Simulation summary

formula	space group	theory	result
hexagonal Zr5Pb3Te	#193	r2SCAN	first-neighbor distance r(Zr–Te) 2.89 angstrom; first-neighbor distance r(Zr–Pb) 2.95 angstrom; minimum Zr–Zr interatomic distance 3.10 angstrom
tetragonal Mg2Rh5PdB2	#127	r2SCAN	first-neighbor distance r(Rh–B) 2.11 angstrom; first-neighbor distance r(Mg–B) 2.67 angstrom; first-neighbor distance r(Rh–Pd) 2.67 angstrom
rhombohedral Tl2ZnSnBr6	#148	r2SCAN+rVV10	first-neighbor distance r(Zn–Br) 2.60 angstrom; first-neighbor distance r(Sn–Br) 2.92 angstrom; first-neighbor distance r(Tl–Br) 3.31 angstrom
tetragonal Ti2FeIr	#123	r2SCAN	first-neighbor distance r(Ti–Fe) 2.65 angstrom; first-neighbor distance r(Ti–Ir) 2.65 angstrom